Calculated properties

Formula	Case	Functional	Remark	Result
OH-terminated α-cristobalite SiO$_{2}$(101) with 4.9 single Si-OH groups per nm²	band of the skeletal bend at N bonded to two C and Hf (mixed with the rock of CH3 bonded to C; the highest in wavenumber of 3 such; one mode per cell) at the reacting site after the step O-H* + Hf(NEt2)4 → O-Hf(NEt2)3* + HNEt2, 1.6 nm² surface cell	rev-vdW-DF2	not checked against measurements; the product may have lower forms	infrared intensity per cell for polarization perpendicular to the surface 3.7 km/mol
hydroxylated α-Al$_{2}$O$_{3}$(0001) surface with 15.3 bridging OH groups per nm²	band of the antisymmetric Al-O stretch of O bonded to two Al and Hf (mixed with the skeletal bend at Al bonded to six O; antisymmetric Al-O stretch of OH bonded to two Al; one mode per cell) at the reacting site after the step O-H* + Hf(OMe)4 → O-Hf(OMe)3* + MeOH, 1.4 nm² surface cell	PBEsol	not checked against measurements; the product may have lower forms; less sure, as it couples to atoms that were held; rough, from few k-points	infrared band strength per cell, summed over the two in-plane axes 140 km/mol
β-Si3N4(10-10) with 4.5 NH2 and 4.5 NH per nm²	band of the symmetric C-H stretch of CH3 bonded to Si (3 modes per cell) at the reacting site after the step N-H* + SiMe3(NMe2) → N-SiMe3* + HNMe2, 1.3 nm² cell	rev-vdW-DF2	not checked against measurements; the product may have lower forms	infrared intensity per cell for polarization perpendicular to the surface 5.6 km/mol
Si(100)-(2×1), with one H on each dimer atom	band of the scissor of CH2 bonded to two C (one mode per cell) at the reacting site after the step Si-H* + Ru(EtCp)(dmpd) → Si-Ru(EtCp)* + Hdmpd (dmpd = 2,4-dimethylpentadienyl), 1.2 nm² cell	PBEsol	not checked against measurements; the product may have lower forms	infrared intensity per cell for polarization perpendicular to the surface 2.3 km/mol
hydroxylated ($\bar{1}$11) surface of monoclinic HfO$_{2}$ with 2.3 terminal OH/nm² and 2.3 bridging OH/nm²	band of the twist of CH2 bonded to C and Si (mixed with the rock of CH3 bonded to C; the higher in wavenumber of 2 such; one mode per cell) at the reacting site after the step O-H* + Si(nPr)Cl3 → O-Si(nPr)Cl2* + HCl, 1.3 nm² surface cell	PBEsol	not checked against measurements; the product may have lower forms	infrared intensity per cell for polarization perpendicular to the surface 0.0 km/mol
bare Ir(111)	band of the antisymmetric deformation of CH3 bonded to N (the higher in wavenumber of 2 such; 2 modes per cell) at the reacting site after the step SiMe3* → SiMe2* + Me* (earlier: SiMe3(NMe2) dissociates at its bond to NMe2), 1.0 nm² cell	rev-vdW-DF2	not checked against measurements; the product may have lower forms	infrared intensity per cell for polarization perpendicular to the surface 3.6 km/mol
amorphous InGaZnO$_{4}$ with a surface OH density of 6.9 nm⁻²	band of the Zn-O stretch of O bonded to two Ga and two Zn (mixed with the Zn-C stretch of CH2 bonded to C and Zn; one mode per cell) at the reacting site after the step O-H* + ZnEt2 → O-ZnEt* + C2H6, 1.2 nm² surface cell	r2SCAN+rVV10	not checked against measurements; one small patch, and a learned potential made the glass; noisy force constants; the product may have lower forms	infrared intensity per cell for polarization perpendicular to the surface 4.1 km/mol
bare Rh(111)	band of the Ni-C stretch of C bonded to Ni and O (one mode per cell) at the reacting site after the step Ni(CO)4 → Ni(CO)3* + CO*, 1.0 nm² cell	PBEsol	not checked against measurements; the product may have lower forms	infrared intensity per cell for polarization perpendicular to the surface 12 km/mol